When aqueous-phase [VO(OH)(H2O)4]+ (distorted octahedral geometry, doublet spin state) is calculated with ωB97M-V/SMD//B3LYP-D4 with no outer waters, the Wiberg bond index (WBI) of the V–oxo bond is 2.03, the Wiberg index W_V–OH is 0.71, the minimum V–water Wiberg bond order is 0.14 and the WBI_max(V–OH₂) is 0.32.